{"compound": "bilayer of α-In2Se3-type Al2Te3 (fourfold side down) on α-In2Se3-type Al2Te3 (fourfold side up) in AcBbA CbBaC stacking", "system": "stacking sequence read from the bottom up, capital letters denote anions", "method": "r2SCAN+rVV10", "remark": "not checked against measurements", "energy relative to AcBbA BaAcB stacking [meV per unit cell]": -1.85, "d_int (distance between the layers' facing atomic planes) [Å]": 3.592, "interlayer C-mode frequency (rigid-layer approximation) [cm^-1]": 11.2, "ω_LBM (rigid layers) [cm^-1]": 19.3}